Simulation summary

Q: What does transition-state theory on r²SCAN+rVV10 give for the reaction [C3H6Cl2Si]H* + RuO4 → [C3H6Cl2Si]ORuO2(OH)* at a full inhibitor layer of trichloro(propyl)silane (bound by Si(nPr)Cl3 → SiC3H7Cl2* + Cl*; 2.0 per nm²) on clean Cu(111) surface (lateral cell area 1.48 nm², under 10 Pa of gas) (remark: not checked against measurements; an unconfirmed saddle; the product can fall back, so it assumes a further step that takes 1 s; with estimated vibrations)?
A: The log10 of the net rate per site in s⁻¹, ignoring competing reactions (150 °C) is -5.9, the log10 of the net rate per site in s⁻¹, ignoring competing reactions (250 °C) is -5.0 and the log10 of the net rate per site in s⁻¹, ignoring competing reactions (350 °C) is -5.9.